DFT results

Ga6P5As in P3m1, No. 156 (+4.5% shear, axes [0001] and [1-100]) was studied in DFT (r2SCAN), where its strain energy per atom equals 5.885 meV/atom and its shear stress component equals 2.025 GPa.
TiSi2O6 in C2, No. 5 (biaxial ε_∥ = -2%, (001) plane) was studied in rigid-ion Morse (force field), where its strain energy per atom equals 2.492 meV/atom and its avg. in-plane stress (+ = tension) equals -1.430 GPa.
Within DFT-PBE, ordered Ge0.25Si0.75 in P2/m, No. 10 (+1% [100] uniaxial strain) is found to have a strain energy per atom of 1.196 meV/atom and a longitudinal stress in uniaxial tension (+) or compression (−) of 1.801 GPa.
TiNbSi4 in F222 (+0.75% uniaxial strain along [001]) was studied in DFT-PBEsol (remark: doubtful), where its strain energy per atom equals 1.039 meV/atom.
Within DFT-PBEsol, GaScO3 in Cm, No. 8 (+5.4% shear, axes [001] and [010]) is found to have a strain energy per atom of 6.012 meV/atom and a shear stress component of 3.127 GPa.
Within EAM (force field), TiCoAgAl in P4mm, No. 99 (biaxial ε_∥ = -3.6%, (001) plane) (remark: doubtful: it relaxed to a cell whose proportions differ from the given one's by over 8%) is found to have a strain energy per atom of 16.53 meV/atom and an avg. in-plane stress (+ = tension) of -5.042 GPa.
BeMg3Hg3S7 in R3m, No. 160 (biaxial ε_∥ = +1%, (0001) plane) was studied in PET-OMAD-S (machine-learned potential), where its strain energy per atom equals 1.183 meV/atom and its avg. in-plane stress (+ = tension) equals 0.840 GPa.
ordered Sn0.875Si0.125 in P3m1, No. 156 (under biaxial strain of +1.5% in the (0001) plane, other dimensions fixed) was studied in GFN1-xTB (tight binding), where its strain energy per atom equals 6.295 meV/atom and its avg. in-plane stress (+ = tension) equals 1.996 GPa.
Within DFT-PBE, cubic perovskite CsCaF3 in Pm-3m, No. 221 (under biaxial strain of +3% in the (001) plane, other dimensions fixed) is found to have a strain energy per atom of 9.803 meV/atom and an avg. in-plane stress (+ = tension) of 2.904 GPa.
Within MACE-MPA-0 (machine-learned potential), In7P3Sb4 in Imm2, No. 44 (+1% [100] uniaxial strain) is found to have a strain energy per atom of 0.540 meV/atom and a longitudinal stress in uniaxial tension (+) or compression (−) of 0.545 GPa.
ordered PbSe0.125Te0.875 in C2/m, No. 12 (+1.6% uniaxial deformation along [010], cell otherwise fixed) was studied in GFN1-xTB (tight binding), where its strain energy per atom equals 3.884 meV/atom and its longitudinal stress in uniaxial tension (+) or compression (−) equals 2.574 GPa.
Within Tersoff (force field), ordered Ge0.1875Si0.8125 in Cm, No. 8 (-1% [100] uniaxial strain) is found to have a strain energy per atom of 1.041 meV/atom and a longitudinal stress in uniaxial tension (+) or compression (−) of -1.637 GPa.